DFT results

orthorhombic platinum monosilicide in Pnma, lead at the silicon position (PbSi), doped with 12.5% lead by PBEsol => DOS near EF (about ±0.4 eV) 0.261 states/eV per atom